Simulation summary

| formula | theory | remark | valence-band offset ΔE_v [eV] | ΔE_CB [eV] |
|---|---|---|---|---|
| cation-first GaInAsSb/InAs interface with InAs under −0.5% strain | VASP (PBE) | positive if it keeps its carrier in the second material | -0.298 | 0.170 |
| cation-first InP/Ga3InAs4 at +0.25% strain with Si–Si pairs | VASP (LAK) | positive if it keeps its carrier in the second material | 0.872 | -0.102 |
| AlIn3As4/AlGa3Sb4 (anion first, ε = +0% in AlGa3Sb4) | HSE06 with PBE spin-orbit shift and PBE potential alignment | positive if it keeps its carrier in the second material | 0.493 | -0.684 |
| AlAs on GaIn3As4 at +0% strain, cation first | VASP (LAK) | positive if it keeps its carrier in the second material | 0.297 | 0.650 |